InZnZr$_{2}$ (space group No. 123)
functional: DFT (r2SCAN)
density of states at the Fermi level: 0.88 per eV per atom

K$_{2}$NpSe$_{4}$Sr (space group No. 10)
functional: r²SCAN+rVV10 shifted to the HSE06 gap
refractive index in the long-wavelength limit: 2.24
high-frequency dielectric constant ε$_{∞}$: 5.01
n(589 nm): 2.45
birefringence in the long-wavelength limit: 0.181
double refraction for 589 nm light: 0.304
energy at which direct absorption first reaches 1 per micrometre: 2.27 eV

Ag$_{3}$CuMg$_{4}$ (space group No. 123)
functional: DFT (r2SCAN)
density of states at the Fermi level: 0.30 per eV per atom

Ba2InAsO (space group P21/m)
functional: r²SCAN+rVV10
conduction-band effective mass along b: 0.17 m0
effective mass m$_{n}$* for electrons 7° away from the a axis: 0.62 m0
electron effective mass m$_{e}$* at 7° from the (001) normal: 1.2 m0